First-principles data

Compound	Space group	Case	Theory	Remark	Result
rhombohedral Sc4Zn3Si(10-10) surface	R-3m, #166	6.7 Å film	r²SCAN+D3(BJ)	doubtful: it includes the strain energy of another functional's geometry	surface energy per unit area 1.74 J/m2
ZrTiAs2	P-3m1	(11-20) surface, 5.5 Å film	SevenNet-l3i5 (machine-learned potential)	-	surface energy per unit area 1.26 J/m2
tetragonal Ru2Ge3	-	tungsten incorporated on the ruthenium sublattice (W_Ru) (site 1 of 3), 1 in 16	SevenNet-l3i5+D3(BJ) (machine-learned potential)	-	substitutional energy 1.31 eV
orthorhombic ZrTi2WN2(010) surface	Amm2, #38	6.9 Å film	MS0	-	density of states within about 0.2 eV of the Fermi energy 0.722 states/eV per atom